DFT results

## ordered NaIn₀.₅Ga₀.₅Se₂ (I4̄)
r²SCAN results
a-axis length: 6.695 Å
cell parameter along the c axis: 10.14 Å
ρ_calc: 3.994 g/cm³
⟨dNN⟩: 2.554 Å